Task: estimate the r2SCAN+U result for CaFe₅O₇ (No. 11).
Answer: mean Bader basin volume (Ca) 11.1 Å³, mean Bader basin volume (Fe) 8.8 Å³ and mean Bader basin volume (O) 12.1 Å³

Q: What does r²SCAN give for Co₂Pd₉Cu (No. 123)?
A: The mean Bader basin volume (Co) is 10.9 Å³, the mean Bader basin volume (Pd) is 15.3 Å³ and the mean Bader basin volume (Cu) is 11.3 Å³.

Task: estimate the r2SCAN+rVV10 result for Ba4GeP4 (P-43n).
Answer: mean Bader basin volume (Ba) 29.1 Å³, mean Bader basin volume (Ge) 15.4 Å³ and mean Bader basin volume (P) 37.3 Å³

Q: What does r²SCAN give for HfZr5N5 (C2/m)?
A: The mean Bader basin volume (Hf) is 10.9 Å³, the mean Bader basin volume (Zr) is 14.1 Å³ and the mean Bader basin volume (N) is 12.5 Å³.

Q: What does r²SCAN give for Ni5CuSi3 (P63/mcm)?
A: The mean Bader basin volume (Ni) is 10.9 Å³, the mean Bader basin volume (Cu) is 10.1 Å³ and the mean Bader basin volume (Si) is 10.8 Å³.

Q: What does r2SCAN+rVV10 give for ScTa₂S₆ (No. 12)?
A: The mean Bader basin volume (Sc) is 9.7 Å³, the mean Bader basin volume (Ta) is 12.1 Å³ and the mean Bader basin volume (S) is 25.4 Å³.

Task: estimate the r2SCAN+rVV10 result for LiSb₂F₇ (No. 62).
Answer: mean Bader basin volume (Li) 3.0 Å³, mean Bader basin volume (Sb) 18.2 Å³ and mean Bader basin volume (F) 14.5 Å³

Task: estimate the r²SCAN result for CsV₃O₆(TeO₃)₂ (No. 173).
Answer: mean Bader basin volume (Cs) 33.6 Å³, mean Bader basin volume (V) 6.5 Å³, mean Bader basin volume (Te) 19.2 Å³ and mean Bader basin volume (O) 14.0 Å³

Q: What does r²SCAN give for NbCo₂Ru (No. 123)?
A: The mean Bader basin volume (Nb) is 12.4 Å³, the mean Bader basin volume (Co) is 12.0 Å³ and the mean Bader basin volume (Ru) is 16.2 Å³.

Q: What does r2SCAN+rVV10 give for Rb2NaMgBr5 (Cmc21)?
A: The mean Bader basin volume (Rb) is 28.2 Å³, the mean Bader basin volume (Na) is 10.2 Å³, the mean Bader basin volume (Mg) is 6.3 Å³ and the mean Bader basin volume (Br) is 42.6 Å³.

Q: What does r2SCAN+U give for Ba₂YMoO₆ (No. 14)?
A: The mean Bader basin volume (Ba) is 22.8 Å³, the mean Bader basin volume (Y) is 11.8 Å³, the mean Bader basin volume (Mo) is 9.1 Å³ and the mean Bader basin volume (O) is 13.7 Å³.

Q: What does r²SCAN give for AgAuNb₂Se₄ (No. 164)?
A: The mean Bader basin volume (Ag) is 24.9 Å³, the mean Bader basin volume (Au) is 25.9 Å³, the mean Bader basin volume (Nb) is 14.4 Å³ and the mean Bader basin volume (Se) is 23.3 Å³.

Task: estimate the r²SCAN result for Ca₃PdZn₂ (No. 62).
Answer: mean Bader basin volume (Ca) 16.8 Å³, mean Bader basin volume (Pd) 31.9 Å³ and mean Bader basin volume (Zn) 36.8 Å³

Q: What does r2SCAN+U give for Zn₂FeV₃O₈ (No. 166)?
A: The mean Bader basin volume (Zn) is 10.7 Å³, the mean Bader basin volume (Fe) is 7.5 Å³, the mean Bader basin volume (V) is 7.8 Å³ and the mean Bader basin volume (O) is 12.1 Å³.

Q: What does r²SCAN give for HfTaMo (No. 74)?
A: The mean Bader basin volume (Hf) is 15.8 Å³, the mean Bader basin volume (Ta) is 19.8 Å³ and the mean Bader basin volume (Mo) is 21.0 Å³.

Task: estimate the r2SCAN+rVV10 result for Cs₂RbYCl₆ (No. 59).
Answer: mean Bader basin volume (Cs) 39.8 Å³, mean Bader basin volume (Rb) 27.0 Å³, mean Bader basin volume (Y) 13.6 Å³ and mean Bader basin volume (Cl) 35.5 Å³

Task: estimate the r2SCAN+rVV10 result for RbTiSeS₂ (No. 2).
Answer: mean Bader basin volume (Rb) 27.6 Å³, mean Bader basin volume (Ti) 9.8 Å³, mean Bader basin volume (Se) 32.4 Å³ and mean Bader basin volume (S) 31.3 Å³

Q: What does r²SCAN give for Ge₂ON₂ (No. 36)?
A: The mean Bader basin volume (Ge) is 8.5 Å³, the mean Bader basin volume (O) is 18.6 Å³ and the mean Bader basin volume (N) is 16.5 Å³.

Q: What does r2SCAN+U give for CaLa₃Mn₄O₁₂ (No. 6)?
A: The mean Bader basin volume (Ca) is 11.9 Å³, the mean Bader basin volume (La) is 17.1 Å³, the mean Bader basin volume (Mn) is 7.2 Å³ and the mean Bader basin volume (O) is 11.8 Å³.

Task: estimate the r2SCAN+rVV10 result for Cs₄KCuO₂S (No. 123).
Answer: mean Bader basin volume (Cs) 38.5 Å³, mean Bader basin volume (K) 21.2 Å³, mean Bader basin volume (Cu) 25.6 Å³, mean Bader basin volume (O) 16.4 Å³ and mean Bader basin volume (S) 45.9 Å³

Task: estimate the r²SCAN result for NbV₂Al₄ (No. 139).
Answer: mean Bader basin volume (Nb) 18.8 Å³, mean Bader basin volume (V) 13.2 Å³ and mean Bader basin volume (Al) 15.5 Å³

Q: What does r2SCAN+rVV10 give for CsNaCeCl₆ (No. 163)?
A: The mean Bader basin volume (Cs) is 39.4 Å³, the mean Bader basin volume (Na) is 9.0 Å³, the mean Bader basin volume (Ce) is 17.6 Å³ and the mean Bader basin volume (Cl) is 36.4 Å³.

Q: What does r2SCAN+U give for LiTlNpCl₆ (No. 163)?
A: The mean Bader basin volume (Li) is 3.8 Å³, the mean Bader basin volume (Tl) is 34.0 Å³, the mean Bader basin volume (Np) is 18.4 Å³ and the mean Bader basin volume (Cl) is 34.3 Å³.

Task: estimate the r2SCAN+rVV10 result for K₄YNp₃S₈ (No. 166).
Answer: mean Bader basin volume (K) 20.9 Å³, mean Bader basin volume (Y) 14.8 Å³, mean Bader basin volume (Np) 21.2 Å³ and mean Bader basin volume (S) 33.0 Å³

Task: estimate the r2SCAN+U result for NiGeF₆ (No. 148).
Answer: mean Bader basin volume (Ni) 8.7 Å³, mean Bader basin volume (Ge) 5.4 Å³ and mean Bader basin volume (F) 13.0 Å³

Q: What does r²SCAN give for Mg2PtNpO8 (Cmmm)?
A: The mean Bader basin volume (Mg) is 4.7 Å³, the mean Bader basin volume (Pt) is 11.3 Å³, the mean Bader basin volume (Np) is 14.0 Å³ and the mean Bader basin volume (O) is 13.1 Å³.

Q: What does r²SCAN give for EuAu₂AlSi (No. 129)?
A: The mean Bader basin volume (Eu) is 19.1 Å³, the mean Bader basin volume (Au) is 27.7 Å³, the mean Bader basin volume (Al) is 9.0 Å³ and the mean Bader basin volume (Si) is 15.5 Å³.

Q: What does r²SCAN give for Cr₂Pd₆Pt (No. 69)?
A: The mean Bader basin volume (Cr) is 10.4 Å³, the mean Bader basin volume (Pd) is 15.7 Å³ and the mean Bader basin volume (Pt) is 17.5 Å³.

Q: What does r2SCAN+U give for La₂NiPdO₆ (No. 12)?
A: The mean Bader basin volume (La) is 17.6 Å³, the mean Bader basin volume (Ni) is 8.1 Å³, the mean Bader basin volume (Pd) is 10.5 Å³ and the mean Bader basin volume (O) is 11.4 Å³.

Task: estimate the r2SCAN+rVV10 result for Fr₂AgAlCl₆ (No. 225).
Answer: mean Bader basin volume (Fr) 37.6 Å³, mean Bader basin volume (Ag) 19.3 Å³, mean Bader basin volume (Al) 4.4 Å³ and mean Bader basin volume (Cl) 28.0 Å³

Task: estimate the r²SCAN result for Na₃Y₃PtO₈ (No. 166).
Answer: mean Bader basin volume (Na) 8.4 Å³, mean Bader basin volume (Y) 12.6 Å³, mean Bader basin volume (Pt) 13.5 Å³ and mean Bader basin volume (O) 16.4 Å³

Q: What does r²SCAN give for ZrIrP (P21/m)?
A: The mean Bader basin volume (Zr) is 12.7 Å³, the mean Bader basin volume (Ir) is 18.3 Å³ and the mean Bader basin volume (P) is 15.3 Å³.